First-principles data

| formula | space group | system | theory | remark | semi-local DFT electron affinity (EA) [eV] | ionization potential (semilocal DFT) [eV] |
|---|---|---|---|---|---|---|
| RaSiO3 | P2_12_12_1 | (001) face | r2SCAN meta-GGA | - | 0.51 | 5.29 |
| BiMgCrO5 | P21/c | (010) surface | r²SCAN+rVV10 | - | 4.85 | 4.99 |
| NaLuS2 | R-3m | (10-14) face | r²SCAN+rVV10 | about 0.5 eV less on a face of like energy | 2.84 | 5.44 |
| MgZrN2 | R-3m | (10-14) face | r²SCAN+rVV10 | - | 2.95 | 4.38 |
| Mg(IO3)2 | P2_1 | (100) face | r2SCAN meta-GGA | a learned potential puts a cut that couldn't be used 0.09 J/m² lower | 3.65 | 7.82 |
| calcium-ferrite-type CaGa2O4 | Pnma | (001) surface | r²SCAN+rVV10 | - | 1.50 | 5.61 |
| Ba(N3)2 | P21/m | (001) surface | r²SCAN+rVV10 | - | 2.01 | 6.23 |
| SrAlSiN3 | P2_1 | (001) face | r²SCAN+rVV10 | about 0.3 eV more on a face of like energy | -0.64 | 3.22 |
| Y3Ge6N11 | P4bm | (100) face | r2SCAN meta-GGA | a learned potential puts a cut that couldn't be used 0.36 J/m² lower; the crystal distorts in a learned potential | 2.02 | 5.30 |
| Li2CdSiSe4 | I-4 | (100) face | r²SCAN+rVV10 | about 1.0 eV more on a face of like energy; a learned potential puts a cut that couldn't be used 0.10 J/m² lower | 3.01 | 5.95 |
| Sr3WO6 | R-3 | (11-20) face | r²SCAN+rVV10 | from the mean of two faces 0.7 eV apart; about 0.3 eV less on a face of like energy | 1.13 | 4.81 |
| PbFCl-type SrClF | - | (001) face | r²SCAN+rVV10 | - | 1.72 | 8.14 |